Computed values

Ca2Ge3Li in Pnnm, No. 58 was studied in DFT (r2SCAN), where its incompressibility equals 48 GPa. Within r²SCAN+SOC, Cs2NbSSe2 in C2/m, No. 12 is found to have a valence-band spin splitting of 0.00 meV, a valence-band linear Rashba/Dresselhaus spin-splitting coefficient of 0.00 eV Å, a spin splitting of the conduction band of 0.00 meV and a spin-splitting strength α in the conduction band of 0.00 eV Å. AsMgPSr2 in Cmc21, No. 36 was studied in r²SCAN+rVV10, where its B/G equals 1.54, its speed of sound (longitudinal) equals 4.88 km/s, its transverse sound velocity equals 2.88 km/s, its average speed of sound equals 3.19 km/s, its Debye temp. equals 314 K and its minimal lattice thermal conductivity (k_min) equals 0.65 W m⁻¹ K⁻¹. Within r²SCAN+U+rVV10, Br6Cu2Rh in C2/m, No. 12 is found to have a mean Bader effective charge QB of Cu of 0.69 e, a mean Bader effective charge QB of Rh of 0.70 e and a mean Bader effective charge QB of Br of -0.35 e. Within DFT (r2SCAN), CdGd4Pd in F-43m, No. 216 is found to have a net spin moment of 0.02 μ_B/atom. Within r²SCAN+U, Sr3Fe2O4Cl2 in I4/mmm is found to have a theoretical dE_g^dir/d ln V of 0.10 eV, a d ln μ/d ln V of the magnetic moment μ of 0.05 and a K of 66.3 GPa. KNpI6 in C2/m was studied in r²SCAN+rVV10, where its volume per atom equals 45.5 Å³/atom. Within hybrid DFT (HSE06), C20H22CuN4O8 in P-1 is found to have a highest Cu on-site moment magnitude within atom-centered spheres of 0.77 μB. Within r²SCAN+rVV10 shifted to the HSE06 gap, Ac2Na3Te6U in C2/m, No. 12 is found to have a refractive index (589 nm, 39° from c) of 2.51, a 589 nm refractive index along an indicatrix axis inclined at 55° to b of 2.69 and a 589 nm refractive index along an indicatrix axis inclined at 35° to b of 2.74. Within DFT (r2SCAN), Pd3Ti2 in Cmcm, No. 63 (remark: metallic, and in good metals electrons carry most of the heat) is found to have an electronic part of the thermal conductivity at 300 K derived from the electrical resistivity via the W–F law of 15 W m⁻¹ K⁻¹, a B/G of 4.03, a speed of sound (longitudinal) of 5.04 km/s, a transverse sound velocity of 2.18 km/s, an average speed of sound of 2.46 km/s, a Debye temp. of 294 K and a minimal lattice thermal conductivity (k_min) of 0.84 W m⁻¹ K⁻¹. Ti2V4C3P3 in C2/c was studied in DFT (r2SCAN), where its formation energy from the elements equals -0.91 eV/atom. Within DFT (r2SCAN), BeSb2Ti6 in P-62m, No. 189 is found to have a DOS at EF with SOC of 0.59 per eV per atom.